Relaxed structures from a DFT study of interstitial H in amorphous In-Sn-Zn oxide (In:Sn:Zn = 4:1:1)

They can include metastable forms and reference structures, such as a clean host or a free molecule. Learned potentials proposed many of the starting structures, and made any amorphous part.

A periodic cell (HIn40O90Sn10Zn10, charge +1), relaxed in r2SCAN:
151
Lattice="12.444 0 0 0 12.444 0 0 0 12.444" pbc="T T T"
O 10.289 8.891 0.279
In 3.673 11.474 0.311
O 6.031 7.418 0.42
In 0.387 1.913 0.457
In 11.543 10.712 0.736
In 7.072 3.111 0.787
O 0.567 6.801 0.814
O 3.63 9.46 0.782
O 11.318 0.358 1.094
Zn 10.458 3.935 1.083
In 1.577 5.001 1.133
In 4.837 5.709 1.056
O 9.897 5.766 1.133
In 7.936 6.456 1.14
In 2.032 8.212 1.109
O 7.347 10.607 1.086
O 8.998 2.684 1.422
In 5.646 9.285 1.368
O 0.828 9.972 1.571
In 3.864 1.902 1.748
O 12.302 3.627 1.66
Zn 8.965 9.624 1.662
O 3.498 4.002 1.842
In 6.85 0.054 2.013
O 1.796 1.271 1.952
O 6.717 4.921 2.014
O 4.96 11.562 1.967
O 5.948 1.948 2.071
O 3.452 6.863 2.068
O 7.84 8.181 2.305
O 10.452 10.384 2.684
O 8.724 0.292 2.961
Zn 10.754 0.124 3.087
Zn 8.812 2.285 3.267
O 1.307 5.195 3.264
O 1.641 8.178 3.45
O 5.459 9.222 3.495
Sn 1.002 10.05 3.604
O 2.616 11.198 3.602
In 12.29 3.683 3.743
O 3.85 1.104 3.807
O 10.711 2.326 3.831
O 0.087 11.93 3.765
Sn 1.843 0.636 3.863
In 3.059 4.274 3.971
O 5.644 6.597 3.987
In 3.719 7.602 4.024
In 4.623 11.159 4.076
O 8.221 6.221 4.181
Sn 7.058 8.041 4.192
Sn 6.661 4.867 4.343
Zn 10.303 9.241 4.264
O 6.428 12.345 4.253
O 4.985 3.751 4.424
Zn 0.591 6.665 4.417
O 7.565 3.013 4.528
O 1.568 2.643 4.556
O 11.21 7.574 4.619
O 8.333 9.555 4.704
In 5.625 1.821 4.795
In 8.349 11.682 4.823
O 10.227 0.055 5.211
O 11.803 5.045 5.215
O 3.167 5.925 5.216
In 9.894 5.889 5.326
O 3.593 9.128 5.461
O 0.672 9.87 5.615
O 1.432 0.251 5.896
In 10.179 2.084 5.868
In 11.877 11.525 6.103
O 6.535 8.229 6.211
O 10.498 9.859 6.216
O 4.741 11.513 6.248
O 6.872 5.093 6.431
O 1.132 7.102 6.408
O 9.626 4.071 6.457
Zn 5.093 9.494 6.573
O 3.461 1.915 6.679
Sn 1.485 2.246 6.669
In 11.614 8.095 6.717
O 11.975 2.356 6.769
O 9.475 7.407 6.795
O 6.138 1.869 6.868
In 2.133 8.898 6.95
O 7.975 11.412 6.935
In 8.476 9.258 7.063
O 1.437 4.163 7.243
Zn 11.788 4.404 7.218
Sn 2.606 5.799 7.163
In 7.786 3.407 7.318
In 3.033 12.262 7.293
O 8.872 1.554 7.447
O 4.339 4.885 7.59
In 5.816 6.534 7.591
In 6.181 12.34 7.704
O 3.673 7.465 7.876
O 11.28 12.205 8.001
In 4.598 2.922 8.123
O 11.392 6.183 8.072
O 5.831 10.143 8.306
O 2.625 10.423 8.326
O 1.557 1.068 8.448
O 0.337 8.834 8.386
Sn 9.294 12.262 8.468
O 7.511 7.785 8.673
H 6.47 9.507 8.681
In 9.364 6.677 8.765
O 9.422 10.264 8.893
O 4.393 0.184 8.953
O 8.715 4.729 9.133
O 6.5 3.105 9.184
O 11.904 3.345 9.207
O 1.886 5.85 9.236
In 11.995 1.225 9.3
In 0.113 7.057 9.626
O 7.438 12.371 9.559
O 5.676 6.027 9.721
O 3.22 3.01 9.801
In 4.316 10.516 9.801
O 9.889 1.127 10.009
In 1.123 10.046 9.995
In 1.188 4.061 10.091
In 3.39 7.035 10.233
Zn 7.613 1.738 10.251
O 10.499 7.762 10.255
In 2.724 0.982 10.362
In 10.275 3.926 10.413
Sn 6.986 4.678 10.445
O 4.715 8.573 10.397
In 6.62 7.775 10.725
Sn 9.939 9.649 10.749
O 1.596 8.164 10.838
O 2.605 11.28 10.893
O 0.717 1.054 11.031
O 11.769 5.46 10.955
O 7.879 9.418 11.035
O 11.831 10.436 11.045
O 8.231 3.29 11.307
O 7.955 6.195 11.416
Zn 3.743 3.837 11.483
O 5.429 11.089 11.501
Sn 7.384 11.322 11.534
O 9.435 11.395 11.795
O 3.353 5.746 11.916
O 10.963 2.752 11.977
O 1.724 3.535 12.039
O 5.647 4.094 11.979
O 7.518 0.804 12.304
O 3.717 1.086 12.266
In 9.713 1.077 12.293
In 11.125 6.936 12.403

A periodic cell (HIn40O90Sn10Zn10, charge +1), relaxed in HSE06:
151
Lattice="12.444 0 0 0 12.444 0 0 0 12.444" pbc="T T T"
O 10.302 8.887 0.266
In 3.707 11.437 0.284
In 0.378 1.913 0.438
O 6.036 7.443 0.433
In 11.561 10.69 0.736
In 7.063 3.15 0.798
O 0.598 6.808 0.797
O 3.628 9.445 0.804
In 4.838 5.731 1.045
O 11.312 0.333 1.075
Zn 10.435 3.927 1.083
In 1.536 4.971 1.082
In 7.931 6.466 1.148
O 7.326 10.595 1.073
O 9.888 5.773 1.153
In 2.048 8.196 1.23
O 8.97 2.682 1.419
In 5.639 9.273 1.408
O 12.292 3.615 1.647
Zn 8.956 9.623 1.645
O 0.819 9.953 1.618
In 3.847 1.897 1.732
O 3.474 3.997 1.795
In 6.847 0.057 1.991
O 1.772 1.314 1.972
O 5.929 1.933 2
O 6.698 4.953 2.01
O 4.967 11.55 1.961
O 3.51 6.88 2.122
O 7.855 8.169 2.336
O 10.45 10.372 2.674
O 8.706 0.279 2.96
Zn 10.743 0.074 3.072
O 1.299 5.188 3.221
Zn 8.815 2.276 3.266
O 1.66 8.194 3.481
O 5.483 9.24 3.527
Sn 1.034 10.073 3.632
O 2.631 11.226 3.631
In 12.295 3.678 3.733
O 3.847 1.133 3.793
O 10.7 2.355 3.846
O 0.105 11.937 3.771
Sn 1.846 0.658 3.868
In 3.053 4.279 3.92
O 5.656 6.609 4.053
In 3.733 7.578 4.08
In 4.641 11.185 4.065
O 8.213 6.22 4.224
Sn 7.07 8.045 4.217
O 6.423 12.375 4.247
Zn 10.298 9.238 4.272
O 4.975 3.766 4.395
Sn 6.655 4.874 4.374
Zn 0.594 6.651 4.423
O 7.534 3.023 4.495
O 1.574 2.662 4.566
O 11.214 7.573 4.641
O 8.332 9.568 4.719
In 5.621 1.844 4.792
In 8.333 11.691 4.826
O 10.221 0.055 5.196
O 11.804 5.046 5.194
O 3.121 5.887 5.214
In 9.901 5.894 5.337
O 3.582 9.1 5.484
O 0.678 9.892 5.618
O 1.435 0.273 5.896
In 10.196 2.081 5.873
In 11.86 11.521 6.1
O 6.549 8.234 6.225
O 10.508 9.854 6.224
O 4.734 11.515 6.237
O 9.612 4.071 6.439
O 1.136 7.092 6.421
O 6.851 5.069 6.453
Zn 5.097 9.496 6.56
O 3.454 1.915 6.701
Sn 1.488 2.247 6.673
O 11.991 2.419 6.729
In 11.613 8.089 6.727
O 9.486 7.414 6.809
O 6.134 1.863 6.862
O 7.971 11.422 6.932
In 2.122 8.889 6.96
In 8.494 9.269 7.073
Zn 11.791 4.415 7.204
Sn 2.611 5.801 7.171
In 7.802 3.409 7.335
O 1.472 4.137 7.348
In 3.029 12.264 7.287
O 8.881 1.565 7.438
O 4.336 4.893 7.596
In 5.828 6.534 7.609
In 6.172 12.336 7.698
O 3.669 7.454 7.872
O 11.265 12.258 7.965
In 4.62 2.938 8.1
O 11.393 6.172 8.071
O 5.827 10.143 8.299
O 2.611 10.427 8.311
O 0.332 8.822 8.375
O 1.545 1.091 8.457
Sn 9.287 12.282 8.466
O 7.52 7.793 8.674
H 6.462 9.503 8.662
In 9.367 6.689 8.774
O 4.381 0.155 8.941
O 9.426 10.3 8.891
O 6.517 3.121 9.171
O 11.915 3.321 9.241
O 8.745 4.743 9.162
O 1.89 5.851 9.246
In 11.991 1.203 9.338
O 7.434 12.381 9.543
In 0.095 7.033 9.633
O 5.72 6.022 9.71
O 3.277 2.97 9.803
In 4.311 10.497 9.778
In 1.297 3.973 9.927
O 9.908 1.085 10.014
In 1.115 10.026 9.987
In 3.358 7.058 10.248
O 10.492 7.805 10.207
Zn 7.57 1.734 10.278
In 2.734 0.947 10.363
In 10.306 3.951 10.434
Sn 7.007 4.681 10.449
O 4.717 8.559 10.375
In 6.621 7.774 10.726
Sn 9.944 9.66 10.736
O 1.572 8.151 10.782
O 2.613 11.246 10.879
O 0.734 1.028 11.04
O 11.674 5.52 10.977
O 7.885 9.414 11.016
O 11.837 10.434 11.047
O 8.22 3.287 11.312
O 7.934 6.199 11.441
Zn 3.739 3.865 11.485
O 5.433 11.091 11.46
Sn 7.385 11.301 11.523
O 9.427 11.372 11.797
O 3.375 5.772 11.92
O 10.94 2.73 11.98
O 1.694 3.561 11.955
O 5.654 4.107 11.97
O 7.53 0.771 12.283
O 3.676 1.039 12.281
In 9.707 1.055 12.282
In 11.125 6.944 12.441

A periodic cell (HIn40O90Sn10Zn10, charge -1), relaxed in r2SCAN:
151
Lattice="12.444 0 0 0 12.444 0 0 0 12.444" pbc="T T T"
O 10.33 8.896 0.287
In 3.774 11.496 0.285
In 0.381 1.919 0.435
O 6.028 7.422 0.403
In 7.082 3.109 0.734
O 3.694 9.489 0.729
In 11.577 10.676 0.743
In 2.087 8.233 0.817
Zn 10.441 3.964 0.994
O 9.889 5.786 1.008
In 7.931 6.472 1.038
O 0.537 6.894 1.032
O 11.324 0.315 1.094
In 1.565 5.072 1.148
In 4.814 5.753 1.074
O 7.387 10.609 1.091
O 9.006 2.667 1.373
In 5.683 9.27 1.39
O 0.877 9.929 1.536
O 12.271 3.685 1.628
In 3.843 1.986 1.723
Zn 8.99 9.59 1.683
O 1.772 1.262 1.894
O 5.932 1.917 1.923
O 3.511 4.076 1.876
O 6.795 4.882 1.969
O 3.421 6.961 2.006
O 4.984 11.451 2.014
In 6.806 0.04 2.069
O 7.844 8.155 2.284
O 10.474 10.334 2.718
O 8.73 0.252 2.938
Zn 10.746 0.065 3.087
Zn 8.841 2.241 3.227
O 1.347 5.195 3.302
O 5.481 9.129 3.502
O 1.67 8.168 3.596
Sn 1.021 10.016 3.565
O 2.63 11.173 3.595
O 3.773 1.137 3.692
In 12.291 3.711 3.697
O 0.094 11.89 3.707
Sn 1.821 0.604 3.8
O 10.753 2.301 3.813
O 5.65 6.516 3.794
In 3.103 4.275 4.009
In 3.744 7.635 3.986
O 8.253 6.182 4.123
Sn 6.671 4.753 4.151
Sn 7.077 7.936 4.197
In 4.626 10.996 4.176
O 6.416 12.318 4.25
O 5.022 3.576 4.325
Zn 10.259 9.225 4.337
Zn 0.579 6.676 4.429
O 1.544 2.633 4.488
O 7.737 3.022 4.556
O 11.187 7.566 4.671
O 8.284 9.511 4.736
In 8.329 11.653 4.838
In 5.267 1.618 5.08
O 10.226 0.047 5.193
O 11.777 5.037 5.185
O 3.284 5.96 5.209
In 9.868 5.883 5.353
O 3.72 9.242 5.479
O 0.666 9.911 5.595
In 10.221 2.109 5.84
O 1.412 0.292 5.852
In 11.841 11.496 6.102
O 4.653 12.006 6.077
O 6.802 5 6.152
O 6.567 8.014 6.229
O 10.475 9.827 6.272
O 1.151 7.123 6.402
O 3.485 2.054 6.571
Sn 1.491 2.297 6.575
O 9.695 4.101 6.558
O 11.988 2.354 6.815
In 11.568 8.057 6.779
O 9.446 7.354 6.88
In 2.1 8.958 6.879
Zn 4.998 8.981 6.921
O 8.017 11.416 6.949
O 6.156 1.885 6.998
In 7.742 3.363 7.03
O 1.486 4.23 7.065
Sn 2.684 5.861 7.144
Zn 11.854 4.434 7.221
In 8.348 9.201 7.224
In 2.994 12.29 7.284
O 8.931 1.59 7.432
O 4.405 4.912 7.607
In 6.144 6.276 7.647
In 6.15 12.242 7.69
O 3.653 7.614 7.813
O 11.289 12.19 8.004
O 11.44 6.184 8.073
In 4.487 2.919 8.189
O 5.747 10.224 8.152
O 2.576 10.473 8.289
O 1.635 1.137 8.375
O 0.356 8.843 8.419
Sn 9.291 12.302 8.476
O 7.777 4.874 8.64
O 7.586 7.699 8.723
In 9.357 6.43 8.822
O 4.352 0.302 8.937
O 9.421 10.289 8.932
In 12.118 1.229 9.204
O 11.989 3.35 9.228
O 1.971 5.891 9.162
O 5.989 2.936 9.605
In 0.187 7.083 9.616
O 7.474 12.361 9.567
In 4.4 10.543 9.717
O 3.071 3.083 9.831
O 5.478 6.097 9.78
O 10.014 1.206 9.976
In 1.19 10.071 10.005
H 9.901 5.129 10.108
In 10.11 3.397 10.233
In 1.161 4.181 10.231
In 3.467 7.024 10.2
O 10.537 7.702 10.28
In 2.754 1.01 10.372
Zn 7.091 1.619 10.422
Sn 6.768 4.645 10.415
O 4.701 8.634 10.434
In 6.603 7.815 10.65
Sn 9.992 9.6 10.739
O 1.693 8.221 10.932
O 2.688 11.298 10.866
O 0.74 1.023 11.003
O 12.268 5.62 11.076
O 7.946 9.351 11.106
O 11.881 10.395 11.051
O 8.099 3.232 11.169
O 7.828 6.134 11.334
O 5.488 11.169 11.433
Zn 3.706 3.845 11.514
Sn 7.445 11.262 11.533
O 9.485 11.396 11.735
O 3.265 5.779 11.939
O 10.963 2.708 11.99
O 1.758 3.5 12.147
O 5.56 4.165 12.084
O 7.528 0.765 12.274
In 9.707 1.029 12.324
O 3.771 1.109 12.259
In 11.22 6.936 12.379

A periodic cell (HIn40O90Sn10Zn10, charge -1), relaxed in HSE06:
151
Lattice="12.444 0 0 0 12.444 0 0 0 12.444" pbc="T T T"
O 10.35 8.893 0.266
In 3.781 11.443 0.266
In 0.368 1.908 0.431
O 6.036 7.431 0.422
In 7.073 3.127 0.749
In 11.577 10.668 0.72
O 3.672 9.445 0.753
Zn 10.427 3.962 0.99
O 9.898 5.8 0.969
In 7.938 6.472 1.043
O 0.574 6.88 0.988
O 11.306 0.295 1.08
In 1.544 5.035 1.116
In 4.825 5.746 1.051
O 7.368 10.594 1.082
In 2.089 8.229 1.179
O 8.983 2.674 1.373
In 5.671 9.255 1.418
O 12.26 3.676 1.626
O 0.853 9.974 1.588
In 3.825 1.971 1.708
Zn 8.988 9.582 1.664
O 3.499 4.057 1.847
O 1.738 1.307 1.925
O 5.914 1.887 1.861
O 6.785 4.903 1.98
O 4.976 11.423 2.011
In 6.789 0.026 2.069
O 3.518 6.928 2.105
O 7.872 8.135 2.304
O 10.473 10.333 2.702
O 8.702 0.247 2.948
Zn 10.727 0.022 3.077
Zn 8.851 2.237 3.23
O 1.346 5.201 3.266
O 1.714 8.229 3.51
O 5.509 9.136 3.526
Sn 1.03 10.082 3.599
O 2.636 11.22 3.62
O 3.763 1.177 3.686
In 12.3 3.708 3.691
O 0.096 11.927 3.734
Sn 1.82 0.646 3.819
O 10.75 2.322 3.83
O 5.686 6.53 3.883
In 3.108 4.287 3.968
In 3.8 7.623 4.062
Sn 6.678 4.761 4.175
O 8.264 6.183 4.154
Sn 7.107 7.941 4.217
In 4.628 10.997 4.183
O 6.397 12.324 4.249
O 5.021 3.591 4.317
Zn 10.258 9.228 4.33
Zn 0.597 6.677 4.419
O 1.553 2.663 4.505
O 7.734 3.044 4.541
O 11.208 7.576 4.669
O 8.29 9.525 4.735
In 8.306 11.663 4.848
In 5.237 1.632 5.094
O 10.21 0.042 5.189
O 11.779 5.046 5.152
O 3.253 5.941 5.202
In 9.883 5.883 5.353
O 3.712 9.243 5.479
O 0.672 9.934 5.588
In 10.238 2.103 5.846
O 1.421 0.322 5.856
In 11.818 11.495 6.108
O 4.635 12.026 6.072
O 6.801 4.986 6.172
O 6.593 8.028 6.249
O 10.481 9.824 6.266
O 1.163 7.132 6.374
O 9.696 4.098 6.536
O 3.482 2.067 6.601
Sn 1.496 2.31 6.592
O 12 2.394 6.79
In 11.569 8.054 6.765
O 9.463 7.355 6.878
In 2.09 8.961 6.89
Zn 4.997 8.964 6.93
O 6.154 1.886 6.992
In 7.754 3.358 7.021
O 8.003 11.414 6.952
O 1.497 4.237 7.076
Sn 2.694 5.864 7.147
Zn 11.866 4.445 7.187
In 8.369 9.2 7.229
In 2.988 12.302 7.293
O 8.927 1.588 7.412
O 4.415 4.927 7.601
In 6.177 6.264 7.665
In 6.133 12.248 7.689
O 3.63 7.622 7.786
O 11.265 12.227 7.983
O 11.448 6.181 8.063
O 5.712 10.247 8.14
In 4.491 2.946 8.197
O 2.557 10.485 8.273
O 1.618 1.138 8.379
O 0.33 8.855 8.365
Sn 9.275 12.312 8.47
O 7.798 4.868 8.647
O 7.609 7.688 8.728
In 9.377 6.428 8.816
O 4.336 0.291 8.942
O 9.424 10.305 8.926
In 12.116 1.207 9.232
O 1.996 5.87 9.157
O 11.989 3.313 9.252
O 5.993 2.946 9.602
In 0.207 7.086 9.583
O 7.469 12.363 9.556
In 4.39 10.532 9.71
O 3.075 3.061 9.835
O 5.491 6.091 9.779
O 10.004 1.202 9.967
In 1.188 10.052 9.986
H 9.896 5.113 10.114
In 10.115 3.384 10.243
In 1.155 4.181 10.205
In 3.439 7.044 10.241
O 10.54 7.71 10.262
In 2.748 0.992 10.377
Zn 7.091 1.619 10.426
Sn 6.779 4.644 10.415
O 4.717 8.621 10.407
In 6.609 7.805 10.65
Sn 9.994 9.6 10.724
O 1.668 8.195 10.786
O 2.69 11.27 10.854
O 0.741 0.997 11.015
O 12.27 5.628 11.047
O 11.881 10.39 11.033
O 7.95 9.348 11.087
O 8.093 3.231 11.176
O 7.807 6.128 11.353
O 5.49 11.152 11.42
Zn 3.703 3.863 11.496
Sn 7.443 11.246 11.531
O 9.477 11.38 11.725
O 10.945 2.68 11.997
O 3.28 5.775 11.956
O 1.73 3.497 12.117
O 5.569 4.164 12.08
O 7.54 0.736 12.261
O 3.714 1.049 12.282
In 9.692 1.013 12.322
In 11.242 6.938 12.349

A periodic cell (In40O90Sn10Zn10), relaxed in r2SCAN:
150
Lattice="12.444 0 0 0 12.444 0 0 0 12.444" pbc="T T T"
O 10.316 8.886 0.273
In 3.716 11.452 0.279
In 0.356 1.922 0.423
O 6.04 7.414 0.394
O 3.642 9.431 0.717
In 11.536 10.706 0.735
In 7.061 3.126 0.808
O 0.575 6.83 0.889
Zn 10.436 3.966 1.012
O 11.302 0.356 1.078
In 1.583 5.017 1.141
In 4.851 5.719 1.074
O 9.912 5.797 1.081
In 7.946 6.465 1.097
In 2.056 8.217 1.147
O 7.358 10.592 1.086
O 9 2.679 1.4
In 5.649 9.26 1.37
O 12.284 3.67 1.615
O 0.822 9.965 1.574
In 3.83 1.941 1.702
Zn 8.969 9.593 1.669
O 1.751 1.276 1.897
O 3.515 4.036 1.855
O 5.912 1.91 1.965
O 6.749 4.919 2.009
O 4.948 11.445 1.992
In 6.791 0.028 2.052
O 3.499 6.9 2.09
O 7.852 8.148 2.317
O 10.443 10.376 2.686
O 8.701 0.282 2.935
Zn 10.723 0.131 3.076
Zn 8.797 2.27 3.246
O 1.345 5.203 3.272
O 1.682 8.199 3.491
O 5.458 9.12 3.489
Sn 0.983 10.058 3.596
O 2.601 11.201 3.587
O 3.763 1.164 3.703
In 12.284 3.72 3.691
O 0.059 11.933 3.74
Sn 1.806 0.637 3.81
O 10.73 2.337 3.789
In 3.107 4.26 3.984
O 5.663 6.514 4.008
In 3.766 7.61 4.05
In 4.604 11.013 4.14
O 8.233 6.19 4.216
Sn 7.077 7.974 4.216
O 6.393 12.312 4.233
Zn 10.25 9.269 4.304
O 5.028 3.626 4.432
Sn 6.69 4.778 4.363
Zn 0.594 6.673 4.427
O 1.54 2.658 4.502
O 7.722 3.036 4.611
O 11.216 7.612 4.638
O 8.278 9.544 4.726
In 8.322 11.679 4.83
In 5.296 1.625 5.055
O 10.193 0.108 5.187
O 11.798 5.065 5.174
O 3.202 5.931 5.209
In 9.906 5.93 5.367
O 3.677 9.245 5.461
O 0.665 9.916 5.605
In 10.164 2.155 5.815
O 1.409 0.296 5.859
In 11.841 11.574 6.076
O 4.646 11.937 6.087
O 6.539 8.12 6.237
O 10.479 9.925 6.201
O 6.879 5.032 6.446
O 1.157 7.147 6.403
O 9.684 4.125 6.537
O 3.469 2.034 6.588
Sn 1.474 2.3 6.594
In 11.578 8.175 6.723
O 11.962 2.323 6.774
O 9.474 7.474 6.832
Zn 4.996 9.18 6.849
In 2.109 8.962 6.898
O 8.008 11.44 6.943
O 6.161 1.851 6.962
O 1.415 4.217 7.139
Zn 11.785 4.414 7.206
Sn 2.625 5.83 7.151
In 8.293 9.243 7.216
In 7.779 3.359 7.297
In 2.997 12.311 7.289
O 8.945 1.601 7.465
O 4.332 4.877 7.59
In 5.856 6.447 7.614
In 6.145 12.256 7.691
O 3.758 7.539 7.758
O 11.422 6.209 8.036
O 11.279 12.177 8.016
In 4.55 2.902 8.173
O 5.788 10.236 8.19
O 2.618 10.462 8.286
O 1.603 1.137 8.39
O 0.34 8.88 8.373
Sn 9.286 12.295 8.476
O 7.557 7.63 8.694
In 9.42 6.589 8.767
O 4.362 0.328 8.947
O 9.403 10.279 8.913
O 8.664 4.649 9.116
In 12.07 1.228 9.21
O 11.91 3.36 9.184
O 1.952 5.878 9.194
O 6.396 3.095 9.258
In 0.156 7.094 9.584
O 7.457 12.371 9.572
O 5.614 6.014 9.747
In 4.394 10.524 9.723
O 3.162 3.057 9.813
O 9.967 1.209 9.992
In 1.163 10.071 9.992
In 10.085 3.484 10.211
In 1.097 4.169 10.19
In 3.401 7.043 10.278
O 10.52 7.738 10.25
In 2.739 1.009 10.365
Zn 7.239 1.673 10.376
O 4.715 8.578 10.37
Sn 6.948 4.677 10.46
In 6.625 7.799 10.655
Sn 9.972 9.63 10.74
O 1.619 8.186 10.816
O 2.666 11.286 10.847
O 11.98 5.531 10.933
O 0.722 1.056 10.992
O 11.859 10.422 11.045
O 7.927 9.37 11.073
O 8.137 3.218 11.303
O 7.937 6.183 11.387
Zn 3.724 3.878 11.467
O 5.457 11.089 11.462
Sn 7.415 11.273 11.532
O 9.461 11.403 11.758
O 10.937 2.766 11.957
O 5.613 4.119 12.005
O 3.313 5.766 11.96
O 1.74 3.519 12.074
O 7.493 0.766 12.27
O 3.744 1.064 12.254
In 9.678 1.07 12.309
In 11.186 6.925 12.357

A periodic cell (HIn40O90Sn10Zn10, charge +1), relaxed in r2SCAN:
151
Lattice="12.444 0 0 0 12.444 0 0 0 12.444" pbc="T T T"
O 10.311 8.877 0.292
In 3.7 11.431 0.271
In 0.384 1.901 0.46
O 6.012 7.406 0.482
In 7.06 3.081 0.723
O 0.566 6.767 0.819
O 3.624 9.425 0.774
In 11.547 10.7 0.774
O 11.319 0.344 1.096
Zn 10.449 3.912 1.092
In 4.822 5.682 1.066
O 9.89 5.746 1.129
In 2.032 8.182 1.102
O 7.35 10.573 1.056
In 1.572 4.981 1.195
In 7.931 6.431 1.171
O 8.979 2.666 1.399
In 5.636 9.283 1.406
O 0.812 9.913 1.586
In 3.842 1.897 1.728
O 12.293 3.619 1.679
Zn 8.953 9.596 1.655
O 1.781 1.24 1.934
O 3.491 3.995 1.856
In 6.831 0.029 1.991
O 5.927 1.912 1.977
O 6.709 4.868 1.993
O 4.972 11.468 1.958
O 3.411 6.812 2.072
O 7.85 8.153 2.345
O 10.421 10.36 2.698
O 8.714 0.254 2.925
Zn 10.746 0.125 3.089
Zn 8.772 2.243 3.237
O 1.31 5.166 3.321
O 1.647 8.139 3.475
O 5.441 9.151 3.52
Sn 0.991 10.006 3.609
O 2.609 11.143 3.596
O 0.078 11.887 3.741
Sn 1.837 0.586 3.838
O 3.834 1.057 3.755
O 10.679 2.299 3.808
In 12.27 3.646 3.756
O 5.627 6.52 3.945
In 3.056 4.235 4.011
In 3.71 7.557 4.04
In 4.617 11.096 4.077
O 8.196 6.151 4.16
Sn 7.03 7.963 4.223
O 6.419 12.315 4.218
Sn 6.647 4.772 4.277
Zn 10.264 9.216 4.263
O 4.977 3.656 4.372
Zn 0.544 6.644 4.404
O 1.549 2.596 4.524
O 7.551 2.934 4.535
O 11.18 7.552 4.605
O 8.269 9.511 4.752
In 8.333 11.663 4.797
In 5.529 1.726 4.878
O 10.218 0.029 5.183
O 11.757 5.017 5.203
O 3.26 5.875 5.282
In 9.861 5.862 5.323
O 3.652 9.068 5.515
O 0.656 9.835 5.616
In 10.144 2.061 5.844
O 1.414 0.212 5.869
In 11.866 11.506 6.088
O 10.484 9.832 6.206
O 4.693 11.574 6.164
O 6.494 8.075 6.266
O 6.793 4.993 6.367
O 1.123 7.073 6.37
O 9.595 4.048 6.464
O 3.447 1.916 6.595
Sn 1.46 2.205 6.631
O 11.945 2.294 6.743
In 11.609 8.078 6.696
Zn 5.106 9.472 6.694
O 9.442 7.372 6.785
O 6.139 1.787 6.897
In 2.13 8.87 6.936
O 8.032 11.413 6.92
In 8.455 9.272 7.027
O 1.354 4.125 7.156
Zn 11.741 4.353 7.207
Sn 2.518 5.728 7.176
In 7.74 3.345 7.276
In 3.03 12.249 7.269
In 5.595 6.369 7.406
O 8.891 1.55 7.465
O 4.221 4.753 7.663
In 6.171 12.232 7.708
O 3.598 7.38 7.903
O 11.423 6.178 8.04
O 11.287 12.173 7.988
In 4.561 2.763 8.174
O 5.834 10.22 8.278
O 2.624 10.41 8.3
O 1.557 1.055 8.411
O 0.347 8.806 8.375
Sn 9.306 12.256 8.474
In 9.461 6.657 8.762
O 7.825 8.065 8.798
O 4.367 0.354 8.916
O 9.471 10.277 8.938
O 8.745 4.755 9.133
O 6.502 3.104 9.162
O 11.888 3.327 9.177
O 1.827 5.782 9.241
In 12.007 1.206 9.263
H 7.985 8.831 9.397
O 5.882 6.113 9.52
In 0.112 7.038 9.628
O 7.464 12.358 9.568
In 4.389 10.472 9.729
O 3.162 2.994 9.822
O 9.925 1.115 10.014
In 1.15 10.034 9.975
Zn 7.576 1.724 10.238
In 1.127 4.022 10.164
In 3.32 7.025 10.197
O 10.55 7.755 10.286
In 2.73 0.953 10.356
In 10.261 3.861 10.4
Sn 7.016 4.693 10.389
O 4.658 8.531 10.435
In 6.522 7.758 10.82
O 1.571 8.143 10.838
Sn 10.015 9.657 10.777
O 2.659 11.247 10.841
O 11.75 5.422 10.943
O 0.726 1.096 11.005
O 7.899 9.369 11.016
O 11.888 10.444 11.076
O 8.235 3.28 11.269
Zn 3.742 3.851 11.449
O 7.905 6.208 11.441
O 5.445 11.061 11.463
Sn 7.4 11.294 11.502
O 9.447 11.367 11.812
O 5.659 4.116 11.915
O 3.404 5.752 11.87
O 10.971 2.737 11.99
O 1.733 3.54 12.09
O 7.528 0.781 12.271
O 3.712 1.042 12.266
In 9.717 1.055 12.284
In 11.127 6.905 12.404
